Simulation summary

Crystal; Space group; System; Theory; Remark; Result
CoWP (cobalt tungsten phosphide); Pnma, No. 62; (010) surface plane, 3.8 Å film; GGA-PBEsol; doubtful: it includes the strain energy of another functional's geometry; surface energy 2.64 J/m²
ZrNbC2; R-3m; neutral N interstitial, 28-atom cell, from the pure elements; MACE-MPA-0 (machine-learned potential); -; energy of formation 2.64 eV
RuNiAl2; -; (110) film, about 10 Å thick, with Ti for the outermost Al; GGA-PBEsol; -; mean density of states in a window of roughly ±0.2 eV centred on E_F 0.648 states/eV per atom
Sc2Te3 (scandium telluride); R-3m, No. 166; neutral v_Te (3-fold site), 35-atom cell, Te-rich; PBE+D3(BJ); -; energy of formation 3.10 eV
ordered MoSTe0.5Se0.5; P3m1, No. 156; neutral v_S (site 4 of 4), 36-atom cell, from the pure elements; MACE-MPA-0 (machine-learned potential); doubtful: it includes the strain energy of another functional's geometry; energy of formation 2.63 eV
HfSnGe2O8; I-4, No. 82; -; MACE-MPA-0 (machine-learned potential); -; "elastic stiffness c44 47.94 GPa; isotropic Poisson ratio (VRH) 0.338; speed of sound (longitudinal, polycrystalline) 6.282 km s⁻¹; speed of sound (shear waves, polycrystal) 3.110 km s⁻¹; elastic Debye temperature θ_D 472.6 K"
Ta3Ge5Si; C2, No. 5; -; GGA-PBE; -; mean density of states in a window of roughly ±0.2 eV centred on E_F 0.387 states/eV per atom
Cu2GeSe3; Cc; (010) surface, 5.9 Å film; SCAN; -; vacuum work function 5.51 eV
CaAlAs (calcium aluminum arsenide); P3m1, No. 156; (11-20) surface plane, 4.0 Å film; DFT-LDA; -; theoretical minimum vertical band gap 0.804 eV
TiNbSi4 (titanium niobium silicide); F222, No. 22; (110) surface plane, 8.3 Å film; r²SCAN; -; mean density of states in a window of roughly ±0.2 eV centred on E_F 0.476 states/eV per atom
ScSb (scandium antimonide); -; thin film exposing the (001) face, about 12 Å thick, with Lu for the outermost Sc; GGA-PBE; -; mean density of states in a window of roughly ±0.2 eV centred on E_F 0.195 states/eV per atom
ordered Hf0.5Ti0.5O2; C2/m, No. 12; -; MACE-MPA-0 (machine-learned potential); -; atomic volume 13.6 Å³ per atom